DFT results

formula, case, functional, shortest distance from the molecule's Ru to the surface's Ru [Å], shortest distance from the molecule's Ru to an inhibitor's N [Å], height of the precursor's Ru above the undisturbed layer's top heavy atom [Å], net Bader charge of the adsorbed molecule [e]
"Ru (0001), bare", "bis(ethylcyclopentadienyl)ruthenium adsorbed on a full inhibitor layer of pentanenitrile (bound by BuCN → C5H8N* + ½ H2; 2.5 per nm²), less one molecule per cell,, 1.57 nm² of surface per supercell", r2SCAN+rVV10, 2.56, 2.02, -0.7, 0.16